DFT results

FeNaP (P4/nmm); DFT-r2SCAN; atomic volume 17.1 Å^3/atom
RuBiF6 (R-3); DFT-r2SCAN; atomic volume 15.1 Å^3/atom